First-principles data

crystal & symmetry & theory & remark & enthalpy of formation [eV/atom] & experiment \\
\hline
tetragonal MnFe2GeN & I4/mcm, #140 & LDA & not the ground state; doubtful: it includes the strain energy of another functional's geometry & -0.40 & - \\
cubic silver antimony telluride & Fd-3m, #227 & r2SCAN & - & -0.10 & AgSbTe2 (Fm-3m): formation enthalpy = -44.5 kJ/mol (298 K, EMF) \\
trigonal Cu2YLaSi2 & P-3m1, #164 & AM05 & doubtful: it includes the strain energy of another functional's geometry & -0.65 & - \\
Hf2Te & C2/m & SOGGA & doubtful: it includes the strain energy of another functional's geometry & -0.54 & - \\
orthorhombic In4SiGeS2Te4 & Amm2, #38 & r2SCAN & doubtful: it includes the strain energy of another functional's geometry & -0.23 & - \\
Pd8Si2S & C2/m & PBEsol & - & -0.52 & - \\
tetragonal GaZn7Ca2 & P-4m2, #115 & PET-OMat-S (machine-learned potential) & - & -0.26 & - \\
monoclinic Mo2W2NbS10 & Cm, #8 & r2SCAN & doubtful: it includes the strain energy of another functional's geometry & -1.01 & - \\
monoclinic SbP5 & P21/m, #11 & HSE06 & doubtful: it includes the strain energy of another functional's geometry & 0.11 & - \\
cubic indium oxide & - & r2SCAN+rVV10 & - & -1.91 & formation enthalpy = -930.9 kJ/mol (298 K) \\
orthorhombic AlAu2Ca & Pnma, #62 & HSE06 & doubtful: it includes the strain energy of another functional's geometry & -0.69 & - \\
monoclinic MgBa5 & C2/m, #12 & mBEEF & doubtful: it includes the strain energy of another functional's geometry & 0.05 & - \\